titanium(III) nitride (space group Fm-3m, #225), isotropic in-plane tensile strain, (111) orientation, out-of-plane lattice spacing optimized by r²SCAN (remark: past the first instability in r2SCAN) -> Ti-N bond length (most elongated bond) under a biaxial strain of 20% 2.310 Å